Within MACE-MPA-0 (machine-learned potential), CsRb4AgO2Te (P4/mmm, tetragonal) is found to have a G_H of 8.61 GPa, a Hill-averaged Young's modulus of 22.36 GPa, a C11 of 31.94 GPa, a C12 of 8.51 GPa, a C13 of 11.15 GPa and a C33 of 43.39 GPa.
manganese(II) carbodiimide (MnCN2) (P-6m2, hexagonal) was studied in PBEsol, where its G_H equals 32.15 GPa, its Hill-averaged Young's modulus equals 87.08 GPa, its C11 equals 127.7 GPa, its C12 equals 47.71 GPa, its C13 equals 75.64 GPa and its C33 equals 353.3 GPa.
Sr2BeP2 (Cmc21) was studied in PET-OMat-S (machine-learned potential), where its G_H equals 27.22 GPa, its Hill-averaged Young's modulus equals 67.85 GPa, its Hill-averaged Poisson ratio equals 0.246, its longitudinal acoustic velocity (polycrystalline average) equals 4.956 km s⁻¹, its aggregate shear-wave velocity V_S equals 2.876 km s⁻¹ and its Debye characteristic temperature from elastic data equals 325.6 K.
KRb3BrCl3F4 (Amm2) was studied in SevenNet-l3i5 (machine-learned potential), where its G_H equals 6.04 GPa, its Hill-averaged Young's modulus equals 16.07 GPa, its frequency of the highest optical mode at Γ in the computed cell equals 412.6 1/cm, its KRb3Cl4F4–KRb3Br4F4 mixing energy (Amm2 endmembers as reference) equals -2.226 meV atom⁻¹, its Hill-averaged Poisson ratio equals 0.331 and its longitudinal acoustic velocity (polycrystalline average) equals 2.868 km s⁻¹.
Within PET-OMat-S (machine-learned potential), Sc3Cu2Sn3 (P-62m, hexagonal) is found to have a G_H of 38.99 GPa, a Hill-averaged Young's modulus of 99.19 GPa, a C11 of 121.8 GPa, a C12 of 35.81 GPa, a C13 of 62.15 GPa and a C33 of 89.56 GPa.
Within PET-MAD-S 1.6 (machine-learned potential), TiVCSi (Pmm2, orthorhombic) (remark: doubtful: the cell is unstable against strain in DFT) is found to have a G_H of 70.68 GPa, a Hill-averaged Young's modulus of 184.3 GPa, a Hill-averaged Poisson ratio of 0.304, a longitudinal acoustic velocity (polycrystalline average) of 7.419 km s⁻¹, an aggregate shear-wave velocity V_S of 3.939 km s⁻¹ and a Debye characteristic temperature from elastic data of 562.4 K.
NaAgS (P4/nmm, tetragonal) was studied in MACE-MPA-0 (machine-learned potential), where its G_H equals 20.53 GPa, its Hill-averaged Young's modulus equals 52.83 GPa, its C11 equals 73.83 GPa, its C12 equals 17.40 GPa, its C13 equals 28.99 GPa and its C33 equals 73.67 GPa.
CuIn2SbSe2 (I-4m2, tetragonal) was studied in SOGGA, where its G_H equals 18.96 GPa, its Hill-averaged Young's modulus equals 51.09 GPa, its C11 equals 90.87 GPa, its C12 equals 33.45 GPa, its C13 equals 47.83 GPa and its C33 equals 64.35 GPa.
HfZr2N3 (P-6m2, hexagonal) was studied in PET-MAD-S 1.6 (machine-learned potential), where its G_H equals 170.7 GPa, its Hill-averaged Young's modulus equals 411.1 GPa, its C11 equals 470.3 GPa, its C12 equals 98.07 GPa, its C13 equals 107.8 GPa and its C33 equals 520.8 GPa.
Pt4Cu (I4/m, tetragonal) was studied in MACE-MPA-0 (machine-learned potential), where its G_H equals 63.51 GPa, its Hill-averaged Young's modulus equals 174.3 GPa, its C11 equals 297.9 GPa, its C12 equals 186.4 GPa, its C13 equals 199.2 GPa and its C33 equals 279.3 GPa.
Within SevenNet-0 (machine-learned potential), Li2AgPSe3S (Cm, monoclinic) (remark: doubtful: it relaxed to a cell whose proportions differ from the given one's by over 8%) is found to have a G_H of 5.10 GPa, a Hill-averaged Young's modulus of 14.04 GPa, a frequency of the highest optical mode at Γ in the computed cell of 492.3 1/cm, a Li2AgPS4–Li2AgPSe4 mixing energy (I-42m endmembers as reference) of -1.961 meV atom⁻¹, a Hill-averaged Poisson ratio of 0.377 and a longitudinal acoustic velocity (polycrystalline average) of 2.631 km s⁻¹.
Within PBEsol, B4P2AsSb (P3m1) is found to have a G_H of 114.2 GPa, a Hill-averaged Young's modulus of 269.4 GPa, a C11 of 294.5 GPa, a C12 of 84.71 GPa, a C13 of 30.02 GPa and a C33 of 384.0 GPa.